| formula | symmetry | system | method | remark | result |
|---|---|---|---|---|---|
| amorphous InGaZnO4 generated with a cooling rate of 270 K/ps | - | O atom (bonded to 2 In and 1 Ga at 1.90 to 2.24 Å), defect-free, quenched sample 4 | r2SCAN with semicore states | such values missed their lab check; a learned potential made the glass | C_Q (e²qQ/h) of ¹⁷O 4.75 MHz |
| Ga2O3 in the amorphous state | - | Ga atom (neighbours O at 1.85, 1.87, 1.95 and 1.96 Å; H at 2.00 Å; nearest metal Ga at 3.12 Å; 1.83 Å from the defect) at an O vacancy holding one H (charge 0; as H on metal; the missing O was bonded to 3 Ga; nearest metals Ga at 1.8 Å, Ga at 2.0 Å, Ga at 2.6 Å, Ga at 2.7 Å and Ga at 3.0 Å) | LAK on r2SCAN geometries | a learned potential made the glass; it may ionize in a larger cell; this form is never the stable one in HSE06 | l = 0 component of the spin population in the atom's PAW augmentation sphere 0.014 electrons; np↑ − np↓ within the atomic PAW sphere 0.008 electrons; spin-up minus spin-down d occupation in the atom's PAW sphere 0.001 electrons |
| chlorine-modified amorphous HfO2 in which 0.8 out of 6.7 OH per nm² have been substituted by Cl | - | reaction OH(surface) + HCl(g) → Cl(surface) + H2O(g), 1.20 nm² cell | rev-vdW-DF2//r2SCAN+rVV10 | not checked against measurements; one patch of a glass that a learned potential made | mean reaction energy between zero coverage and this coverage -0.64 eV |
| β-silicon nitride | - | Sb_Si, charge 0, spin 1/2, about Cs symmetry, nucleus: N with 3 Si at 1.75 Å, 2.92 Å from the atom with the most spin | DD-PBE0 on HSE06 geometries | this charge is never the stable one | isotropic ¹⁴N hfcc 7.32 MHz; ¹⁴N dipolar HFCC A_dip (A∥ = A_iso + 2A_dip) 1.60 MHz; ¹⁴N NQCC -2.12 MHz; Voronoi atomic spin population ρ 0.045 electrons |
| H-terminated Si(001)-(2×1) except at the reaction site | - | reaction Cl* + H* → HCl(g) (recombinative desorption) with one atom from each of two neighbouring top atoms that aren't dimerised (SiH-Cl and SiH-H), 2.36 nm² cell | ωB97M-V//r2SCAN+rVV10 | not checked against measurements | reaction energy ΔEr to the isolated products 1.02 eV; ΔE_rxn (adsorbed products, before desorption) 0.87 eV; product desorption energy 0.15 eV |
| bare Ru(0001) | - | reaction [C6H5N]H* + Ta(NtBu)(NMe2)3 → [C6H5N]Ta(NtBu)(NMe2)2* + HNMe2 (Ta(NtBu)(NMe2)3 = (tert-butylimido)tris(dimethylamido)tantalum) at a full inhibitor layer of aniline (bound by aniline → C6H6N* + ½ H2; 1.9 per nm²), 1.57 nm² cell, gas at 10 Pa | transition-state theory on rev-vdW-DF2//r2SCAN+rVV10 | not checked against measurements; with estimated vibrations | log10(k/s⁻¹) from the adsorbed state at 250 °C 3.1 |
| quartz (silicon dioxide) | P3221 | Au_Si, charge 0, spin 1/2, about C1 symmetry, nucleus: O with 2 Si at 1.61 to 1.63 Å, 2.46 Å from the atom with the most spin | DFT-HSE06 | - | smallest-magnitude principal value of the ¹⁷O hyperfine tensor 6.45 MHz; oxygen-17 hyperfine interaction tensor eigenvalue with the middle absolute value 6.51 MHz; principal component of A(¹⁷O) with the largest absolute value -13.9 MHz; core contribution to the ¹⁷O Fermi contact term 5.60 MHz |
| amorphous In-Ga-Zn oxide (In:Ga:Zn = 1:2:1) | - | Ga atom (bonded to 4 O; 3.91 Å from the defect) at interstitial H (charge +1; as a hydroxyl; nearest metals Ga at 2.5 Å, In at 2.7 Å, Zn at 2.7 Å, In at 2.9 Å and Ga at 2.9 Å) | HSE06 on r2SCAN geometries | such values missed their lab check; a learned potential made the glass; the sign means little, as η is near 1 | quadrupole interaction constant C_Q of the ⁷¹Ga nucleus -13.6 MHz |